DFT results

* orthorhombic SrZn$_{2}$GaAl intermetallic (Imm2, No. 44): r2SCAN ε$_{2}$^inter(0.5 eV) 29, ε$_{2}$^inter(0.75 eV) 21, ε$_{2}$^inter(1 eV) 17, ε$_{2}$^inter(1.25 eV) 15, ε$_{2}$^inter(1.5 eV) 16, ε$_{2}$^inter(2 eV) 19
* monoclinic La$_{6}$As$_{5}$Te (C2/m, No. 12): r2SCAN+rVV10 ε$_{2}$^inter(0.5 eV) 0.38, ε$_{2}$^inter(0.75 eV) 0.10, ε$_{2}$^inter(1 eV) 0.05, ε$_{2}$^inter(1.25 eV) 0.19, ε$_{2}$^inter(1.5 eV) 2.9, ε$_{2}$^inter(2 eV) 8.1
* VMoCr2 (No. 216): r2SCAN ε$_{2}$^inter(3 eV) 28, ε$_{2}$^inter(5 eV) 13
* orthorhombic Nb$_{5}$B$_{2}$S$_{2}$ (Cmce, No. 64): r2SCAN ε$_{2}$^inter(0.5 eV) 82, ε$_{2}$^inter(0.75 eV) 62, ε$_{2}$^inter(1 eV) 42, ε$_{2}$^inter(1.25 eV) 29, ε$_{2}$^inter(1.5 eV) 25, ε$_{2}$^inter(2 eV) 20
* cubic MgTaCoRu intermetallic (F-43m, No. 216): r2SCAN ε$_{2}$^inter(0.5 eV) 56, ε$_{2}$^inter(0.75 eV) 45, ε$_{2}$^inter(1 eV) 37, ε$_{2}$^inter(1.25 eV) 28, ε$_{2}$^inter(1.5 eV) 24, ε$_{2}$^inter(2 eV) 24
* cubic silver rhodium telluride (AgRh$_{2}$Te$_{4}$) (Fd-3m, No. 227): r2SCAN+rVV10 ε$_{2}$^inter(0.5 eV) 8.5, ε$_{2}$^inter(0.75 eV) 23, ε$_{2}$^inter(1 eV) 23, ε$_{2}$^inter(1.25 eV) 9.3, ε$_{2}$^inter(1.5 eV) 11, ε$_{2}$^inter(2 eV) 18
* tetragonal La$_{2}$Sc$_{4}$Ge$_{3}$O$_{2}$ (I4/mmm, No. 139): r2SCAN ε$_{2}$^inter(0.5 eV) 25, ε$_{2}$^inter(0.75 eV) 18, ε$_{2}$^inter(1 eV) 14, ε$_{2}$^inter(1.25 eV) 14, ε$_{2}$^inter(1.5 eV) 13, ε$_{2}$^inter(2 eV) 12
* cubic Ta$_{6}$MnIn intermetallic (Pm-3, No. 200): r2SCAN ε$_{2}$^inter(0.5 eV) 85, ε$_{2}$^inter(0.75 eV) 67, ε$_{2}$^inter(1 eV) 58, ε$_{2}$^inter(1.25 eV) 46, ε$_{2}$^inter(1.5 eV) 42, ε$_{2}$^inter(2 eV) 30
* tetragonal Sr$_{2}$AuZn$_{3}$Sn$_{4}$ intermetallic (P-4m2, No. 115): r2SCAN ε$_{2}$^inter(3 eV) 17, ε$_{2}$^inter(5 eV) 4.9
* SrNi2IrGa4 (R-3m): r2SCAN ε$_{2}$^inter(3 eV) 7.5, ε$_{2}$^inter(5 eV) 7.7
* trigonal Ta$_{3}$NbZn$_{8}$ intermetallic (P3m1, No. 156): r2SCAN ε$_{2}$^inter(3 eV) 12, ε$_{2}$^inter(5 eV) 8.4
* Pa2ZnSi3 (P-6m2): r2SCAN ε$_{2}$^inter(0.5 eV) 99, ε$_{2}$^inter(0.75 eV) 55, ε$_{2}$^inter(1 eV) 32, ε$_{2}$^inter(1.25 eV) 20, ε$_{2}$^inter(1.5 eV) 17, ε$_{2}$^inter(2 eV) 18
* Ba2Pt4AgGa3 (P-4m2): r2SCAN ε$_{2}$^inter(3 eV) 9.8, ε$_{2}$^inter(5 eV) 4.8
* Zr4NiPd (P4/mcc): r2SCAN ε$_{2}$^inter(0.5 eV) 122, ε$_{2}$^inter(0.75 eV) 84, ε$_{2}$^inter(1 eV) 59, ε$_{2}$^inter(1.25 eV) 44, ε$_{2}$^inter(1.5 eV) 30, ε$_{2}$^inter(2 eV) 21
* hexagonal lanthanum gold indium germanide (La$_{3}$AuIn$_{3}$Ge$_{2}$) (P-62m, No. 189): r2SCAN ε$_{2}$^inter(3 eV) 17, ε$_{2}$^inter(5 eV) 6.3
* trigonal Mg$_{6}$Pd$_{10}$Ag intermetallic (P-31m, No. 162): r2SCAN ε$_{2}$^inter(3 eV) 9.0, ε$_{2}$^inter(5 eV) 4.3
* orthorhombic Ni$_{8}$GeP$_{2}$ (Immm, No. 71): r2SCAN ε$_{2}$^inter(0.5 eV) 74, ε$_{2}$^inter(0.75 eV) 62, ε$_{2}$^inter(1 eV) 43, ε$_{2}$^inter(1.25 eV) 37, ε$_{2}$^inter(1.5 eV) 30, ε$_{2}$^inter(2 eV) 17
* orthorhombic YbMgPd intermetallic (Pnma, No. 62): r2SCAN ε$_{2}$^inter(3 eV) 6.2, ε$_{2}$^inter(5 eV) 3.5
* tetragonal Sc$_{5}$MgIr$_{4}$ intermetallic (P4/mmm, No. 123): r2SCAN ε$_{2}$^inter(3 eV) 7.9, ε$_{2}$^inter(5 eV) 18
* tetragonal MgTi$_{2}$W intermetallic (P4/mmm, No. 123): r2SCAN ε$_{2}$^inter(0.5 eV) 55, ε$_{2}$^inter(0.75 eV) 27, ε$_{2}$^inter(1 eV) 31, ε$_{2}$^inter(1.25 eV) 33, ε$_{2}$^inter(1.5 eV) 32, ε$_{2}$^inter(2 eV) 22
* tetragonal Ta$_{5}$GeB$_{2}$ (I4/mcm, No. 140): r2SCAN ε$_{2}$^inter(0.5 eV) 33, ε$_{2}$^inter(0.75 eV) 29, ε$_{2}$^inter(1 eV) 33, ε$_{2}$^inter(1.25 eV) 34, ε$_{2}$^inter(1.5 eV) 27, ε$_{2}$^inter(2 eV) 21
* CeV2Al20 (Fd-3m): r2SCAN ε$_{2}$^inter(0.5 eV) 139, ε$_{2}$^inter(0.75 eV) 120, ε$_{2}$^inter(1 eV) 85, ε$_{2}$^inter(1.25 eV) 58, ε$_{2}$^inter(1.5 eV) 44, ε$_{2}$^inter(2 eV) 23
* orthorhombic scandium gold silicide (Sc$_{3}$Au$_{4}$Si$_{4}$) (Immm, No. 71): r2SCAN ε$_{2}$^inter(3 eV) 17, ε$_{2}$^inter(5 eV) 8.3
* orthorhombic YGa intermetallic (Cmcm, No. 63): r2SCAN ε$_{2}$^inter(0.5 eV) 26, ε$_{2}$^inter(0.75 eV) 26, ε$_{2}$^inter(1 eV) 22, ε$_{2}$^inter(1.25 eV) 18, ε$_{2}$^inter(1.5 eV) 19, ε$_{2}$^inter(2 eV) 14